Q: What does r²SCAN+U give for CrNbO4 (Pbcn)?
A: The ΔH_f is -2.75 eV atom⁻¹.

Task: estimate the r2SCAN meta-GGA result for Ga2CoY (Cmmm, no. 65).
Answer: ΔH_f -0.55 eV atom⁻¹

Q: What does r2SCAN meta-GGA give for EuSc2Se4 (Pnma)?
A: The ΔH_f is -2.10 eV atom⁻¹.

Q: What does r²SCAN+U give for Ba2CuMo2F14 (C2/c)?
A: The ΔH_f is -3.08 eV atom⁻¹.

Task: estimate the r2SCAN meta-GGA result for Pb5Bi17O43P5 (Cm, no. 8).
Answer: ΔH_f -1.65 eV atom⁻¹

Q: What does r2SCAN meta-GGA give for MgCu2F8 (P21/c, no. 14)?
A: The ΔH_f is -2.15 eV atom⁻¹.

Task: estimate the r²SCAN+rVV10 result for NaCu2RuCl8 (P-1).
Answer: ΔH_f -0.99 eV atom⁻¹

Q: What does r²SCAN+rVV10 give for C6H9NO7S (P-1, no. 2)?
A: The ΔH_f is -0.55 eV atom⁻¹.